We ran HSE06-D3(BJ)//r²SCAN+rVV10 on the reaction Mn(CF3COO)2* → Mn vacancy + Mn(CF3COO)2(g) at a top Mn atom (originally bonded to 5 Cl) on (10-14) facet of MnCl2 (lateral cell area of 1.58 nm²) (remark: not checked against measurements) and found that its E_des of the etch product is 2.85 eV.

When the reaction Hf(hfac)* + 3 F* → Hf vacancy + HfF3(hfac)(g) at a top Hf atom (originally bonded to 6 F) on HfF4(-111) (1.78 nm² cell) is calculated with rev-vdW-DF2//r²SCAN+rVV10 (remark: not checked against measurements), the E_des of the etch product is 2.66 eV.

We ran r²SCAN+rVV10 on the reaction Ag(hfac)* → Ag vacancy + Ag(hfac)(g) at a top Ag atom (originally bonded to 4 Cl) on (100) facet of AgCl (lateral cell area of 1.81 nm²) (remark: not checked against measurements; includes a rearrangement of the surface; the whole slab distorted, so it may not be the real surface) and found that its E_des of the etch product is 2.64 eV.

We ran ωB97M-V//r²SCAN+rVV10 on the reaction Al(OH)2* + F* → AlF(OH)2(g) at the added Al atom (originally bonded to 5 F) on α-AlF3(01-12) with one added AlF3 unit (1.92 nm² cell) (remark: not checked against measurements) and found that its E_des of the etch product is 4.09 eV.

When the reaction La(SCH3)2* + F* → La vacancy + LaF(SCH3)2(g) at a top La atom (originally bonded to 9 F) on (0001) facet of LaF3 (lateral cell area of 1.33 nm²) is calculated with ωB97M-V//r²SCAN+rVV10 (remark: not checked against measurements), the E_des of the etch product is 7.11 eV.

When the reaction Sr(dmae)* + F* → Sr vacancy + SrF(dmae)(g) (dmae = 2-dimethylaminoethoxide) at a top Sr atom (originally bonded to 7 F) on SrF2(111) (1.29 nm² cell) is calculated with ωB97M-V//r²SCAN+rVV10 (remark: not checked against measurements), the E_des of the etch product is 6.82 eV.

We ran HSE06-D3(BJ)//r²SCAN+rVV10 on the reaction Pb(Me2amd)2* → Pb vacancy + Pb(Me2amd)2(g) (Me2amd = N,N'-dimethylacetamidinate) at a top Pb atom (originally bonded to 7 F) on β-PbF2(111) (1.35 nm² cell) (remark: not checked against measurements; may include a rearrangement of the surface; the vacancy's form may be peculiar to r2SCAN+rVV10) and found that its E_des of the etch product is 2.13 eV.

When the reaction Zr(OCH3)2* + 2 F* → ZrF2(OCH3)2(g) at the added Zr atom (originally bonded to 6 F) on β-ZrF4(100) with one additional formula unit of ZrF4 (lateral cell area of 1.54 nm²) is calculated with rev-vdW-DF2//r²SCAN+rVV10 (remark: not checked against measurements), the E_des of the etch product is 1.98 eV.

When the reaction Hf(hfac)* + 3 F* → Hf vacancy + HfF3(hfac)(g) at a top Hf atom (originally bonded to 6 F; already out on the surface, 6.3 Å from its lattice site) on fluorinated monoclinic HfO2(-111), with 18.3 F per nm² (in a rebuilt form of the surface, 1.31 nm² cell) is calculated with ωB97M-V//r²SCAN+rVV10 (remark: not checked against measurements; the surface has many rebuilt forms, and lower ones may exist; the surface is metastable, as it has a lower form), the E_des of the etch product is 2.95 eV.

When the reaction CaCl2(TMEDA)* + 2 H* (on O) → Ca vacancy holding 2 H + CaCl2(TMEDA)(g) (TMEDA = tetramethylethylenediamine) at a top Ca atom (originally bonded to 5 O) on clean CaO(100) surface (lateral cell area of 1.37 nm²) is calculated with ωB97M-V//r²SCAN+rVV10 (remark: not checked against measurements; a state may be metastable), the E_des of the etch product is 3.36 eV.

When the reaction Al(THF)* + 3 F* → Al vacancy + AlF3(THF)(g) at a top Al atom (originally bonded to 3 F and 3 O) on fluorinated α-Al2O3(0001), with 10.2 F per nm² (in a rebuilt form of the surface, 1.37 nm² cell) is calculated with RPBE//r²SCAN+rVV10 (remark: not checked against measurements; the surface has many rebuilt forms, and lower ones may exist), the E_des of the etch product is 2.74 eV.

We ran ωB97M-V//r²SCAN+rVV10 on the reaction In(CF3COO)3* → In vacancy + In(CF3COO)3(g) at a top In atom (originally bonded to 6 F) on (01-12) facet of InF3 (lateral cell area of 1.17 nm²) (remark: not checked against measurements; a state may be metastable) and found that its E_des of the etch product is 4.10 eV.